Calculated properties

1. Y2PdAuAl4 (Amm2): DFT-PBEsol density of states N(E) averaged over approximately E_F ± 0.2 eV 0.260 states/eV per atom, polycrystalline shear modulus in the Voigt-Reuss-Hill approximation 62.70 GPa, polycrystalline Young's modulus (Hill) 156.6 GPa, Poisson's ratio (Voigt–Reuss–Hill average) 0.249, polycrystalline longitudinal elastic wave velocity v_l 5.361 km/s, polycrystalline shear wave velocity 3.100 km/s
2. TiGe (P4/mmm): hybrid DFT (HSE06) density of states N(E) averaged over approximately E_F ± 0.2 eV 0.398 states/eV per atom, Fermi velocity averaged over the Fermi surface 4.938 10⁵ m/s
3. BaSrCa2Li (P4/mmm): rMS-RPBEl density of states N(E) averaged over approximately E_F ± 0.2 eV 1.344 states/eV per atom
4. Cs2Nb2TeSSe4 (P1): DFT-PBEsol density of states N(E) averaged over approximately E_F ± 0.2 eV 0.294 states/eV per atom
5. WIr3 (Pm-3m): DFT (LDA) density of states N(E) averaged over approximately E_F ± 0.2 eV 0.676 states/eV per atom, Fermi velocity averaged over the Fermi surface 4.795 10⁵ m/s
6. Mg5Ti3 (I4/mmm): vdW-DF2 density of states N(E) averaged over approximately E_F ± 0.2 eV 1.397 states/eV per atom
7. NiAu2In (P4/mmm), cell parameters taken from PdAu2In: MS0 density of states N(E) averaged over approximately E_F ± 0.2 eV 0.457 states/eV per atom, Fermi velocity averaged over the Fermi surface 6.103 10⁵ m/s, DOS spin polarization near E_F -5.45 %, largest single-site spin moment (m_max) 0.423 μ_B
8. SrPd2Ga3 (P6/mmm): DFT (r2SCAN) density of states N(E) averaged over approximately E_F ± 0.2 eV 0.516 states/eV per atom, orientationally averaged unscreened plasma frequency 5.682 eV, unscreened plasma energy in the basal plane 5.788 eV, direction-averaged resistivity scaling figure of merit (ρ_0λ) 11.46 10⁻¹⁶ Ω m², ρλ figure of merit for basal-plane transport 10.82 10⁻¹⁶ Ω m², out-of-plane (c-axis) ρλ product 12.98 10⁻¹⁶ Ω m²
9. Ag5Li (Pmmm), cell parameters taken from Ag5Cu: DFT (LDA) density of states N(E) averaged over approximately E_F ± 0.2 eV 0.247 states/eV per atom
10. Sr2BaAl (P4mm), cell parameters taken from Sr2CaAl: r2SCAN-L density of states N(E) averaged over approximately E_F ± 0.2 eV 0.857 states/eV per atom, Fermi velocity averaged over the Fermi surface 2.687 10⁵ m/s
11. NbVIr2 (P4/mmm): hybrid DFT (HSE06) density of states N(E) averaged over approximately E_F ± 0.2 eV 0.692 states/eV per atom, Fermi velocity averaged over the Fermi surface 4.620 10⁵ m/s
12. MgCu3 (I4/mmm): DFT (r2SCAN) density of states N(E) averaged over approximately E_F ± 0.2 eV 0.287 states/eV per atom, Fermi velocity averaged over the Fermi surface 11.16 10⁵ m/s, orientationally averaged unscreened plasma frequency 8.643 eV, unscreened plasma energy in the basal plane 8.514 eV, ħω_p,c 8.897 eV, direction-averaged resistivity scaling figure of merit (ρ_0λ) 7.461 10⁻¹⁶ Ω m²
13. MgAuZn (Pm): DFT (r2SCAN) density of states N(E) averaged over approximately E_F ± 0.2 eV 0.299 states/eV per atom
14. CSi4 (Imma): mTASK density of states N(E) averaged over approximately E_F ± 0.2 eV 0.087 states/eV per atom
15. Ba4Ag (Pm-3m): vdW-DF-C09 density of states N(E) averaged over approximately E_F ± 0.2 eV 0.852 states/eV per atom
16. Si4GeSn3 (R3m): hybrid DFT (HSE06) density of states N(E) averaged over approximately E_F ± 0.2 eV 0.118 states/eV per atom, polycrystalline shear modulus in the Voigt-Reuss-Hill approximation 36.48 GPa, polycrystalline Young's modulus (Hill) 91.56 GPa, stiffness matrix element C11 105.7 GPa, stiffness matrix element C12 39.78 GPa, stiffness matrix element C13 32.35 GPa